Compound  Space group  Method  Bulk modulus B [GPa]
cubic TiCrN2  Fd-3m  PET-OMat-S (machine-learned potential)  226
trigonal LiCuIBr  P3m1  r2SCAN  28